## free-standing HfO2 slab (parent phase: tetragonal P42/nmc, orientation: (001), cation layers: 6), hkl in the 3.6 × 3.6 × 5.2 Å cell setting, 1 H2O/25 Å² adsorbed on each face
HSE06 on r²SCAN+rVV10 geometries results
remark: not checked against measurements
ΔE_bulk of the parent phase relative to the m-phase (P21/c): 154.7 meV per cation

## a free-standing (100) film of 8 cation layers cut from tetragonal (P42/nmc) ZrO2, indexed on a 3.6 × 3.6 × 5.2 Å cell, with 3 × (O replaced by 2 F) on each face per 37 Å² cell
r²SCAN on r²SCAN+rVV10 geometries results
remark: not checked against measurements
ΔE_bulk of the parent phase relative to the m-phase (P21/c): 79.8 meV per cation

## substrate-free Hf0.5Zr0.5O2 film with a thickness of 8 cation layers, cut parallel to the (001) plane of the polar Pca21 crystal, polarization axis c, Hf/Zr/Hf/Zr plane sequence, bare slab, positive and negative faces refer to the as-cut polarization
one-shot HSE06 on r²SCAN+rVV10 orbitals and geometries results
remark: not checked against measurements
ΔE_bulk of the parent phase relative to the m-phase (P21/c): 66.7 meV per cation